the aqueous equilibrium [Au(H2O)4]³⁺ + C6H5N3 ⇌ [Au(C6H5N3)(H2O)3]³⁺ + H2O, ligand, in any protonation state: benzotriazole by ωB97M-V/SMD//B3LYP-D4 with no outer waters (remark: this method missed its lab check; the method's mean absolute error on like measurements is 8.1 log units) => log10 of the stability constant at 25 °C 12.2, standard free energy of reaction (ΔG°_r, 25 °C) -69.6 kJ mol⁻¹
Si3N4(0001) (β phase, NH2 coverage: 6.0 nm⁻², NH coverage: 6.0 nm⁻²), recoil ejection of NH from the surface, kick along the outward normal to the group NH as a whole, which has 2 N-Si bonds to the surface and whose N lies 2.35 Å below the highest atom, 1.50 nm² cell at 0 K by RPBE on r2SCAN geometries (remark: not checked against measurements) => energy to remove a neutral NH fragment to infinity without any relaxation 6.64 eV
lanthanum-substituted HfO2 in the polar oIII phase (Pca2_1, 12.5 cat.% dopant aggregated on neighboring cation sites, compensated by V_O on 3.12% of the O sublattice), stress-free, Hf28La4O62 cell, single domain, axis 1 the long one and 3 along the polarization as counted from fluorite by HSE06 (remark: not checked against measurements; the polar phase is strongly distorted) => e31 -0.65 C/m², e32 -0.94 C/m², e15 0.30 C/m², e24 1.11 C/m²
alpha-quartz GeO2 [P3121], vacancy of Ge, in its lowest form at each charge by DD-r2SCAN (remark: depends on the cell's size; not checked against measurements) => minimum principal component of the elastic dipole tensor for q = 0 (positive = expansive) -22.0 eV, median of the three elastic dipole tensor eigenvalues for the defect with charge 0 (positive when the crystal tends to expand) 3.2 eV, highest principal component of the elastic dipole tensor, P_max (charge state 0, positive for expansion of the host) 7.3 eV